Simulation summary

formula, system, theory, remark, thermodynamically stable charge state with EF at the valence band maximum of amorphous Si3N4 [e], most stable charge state when EF lies at the CBM of a-Si3N4 [e]
O vacancy near the interface of SiO2 on Si3N4 (model 2), "2.2 Å into the amorphous SiO2 from interface 1, at a site bonded to 2 Si", HSE, one site in one model; shallow levels aren't counted, 2, -1